At the r2SCAN meta-GGA level, the (001) monoclinic CuK4Rb13C18O18N18 surface (space group No. 5) shows a surface formation energy of 0.27 J/m2.